DFT results

formula & space group & method & absorption of a small sphere in water (400 to 700 nm) [μm²/μm³] & absorption of a small sphere in water (700 to 1350 nm) [μm²/μm³] \\
\hline
Sr₆Au₅Bi & Cmmm & DFT (r2SCAN) & 32 & 7.8 \\
ZnGa₈ & I4/mmm & DFT (r2SCAN) & 3.0 & 0.53 \\
YCuGa & P-6m2 & DFT (r2SCAN) & 27 & 7.0 \\
SrYPd₄In₂ & P-6m2 & DFT (r2SCAN) & 31 & 5.0 \\
Ni₈Ge₂As & C2/m & DFT (r2SCAN) & 21 & 5.4 \\
La₃Pd₈Cu & R3m & DFT (r2SCAN) & 14 & 4.4 \\
BaAg₄Ga₂ & Cmmm & DFT (r2SCAN) & 22 & 6.6 \\
Ta₁₄NbRu & Cmmm & DFT (r2SCAN) & 15 & 4.9 \\
Ca₃InGa & Cmcm & DFT (r2SCAN) & 35 & 5.6 \\
Mg6Ir2Cu & P-3m1 & DFT (r2SCAN) & 19 & 5.7 \\
La₂TlGe₂ & P4/mbm & DFT (r2SCAN) & 15 & 4.8 \\
Ca3Ag2Zn & P4/mmm & DFT (r2SCAN) & 43 & 5.6 \\
Zn2Ga & Cmcm & DFT (r2SCAN) & 3.3 & 1.9 \\
YPd3Al2 & P63/mmc & DFT (r2SCAN) & 28 & 5.5 \\
BaIn & Cmmm & DFT (r2SCAN) & 27 & 6.9 \\
MgAu14Ga & P4/mmm & DFT (r2SCAN) & 27 & 1.6 \\